rock salt barium selenide in Fm3̄m, #225, at 1.5 GPa; GGA-PBE; hole mass (harmonic mean over directions): 0.468 m_e
In2BN3 in Cmc21; HSE06@PBE; calculated band gap: 2.02 eV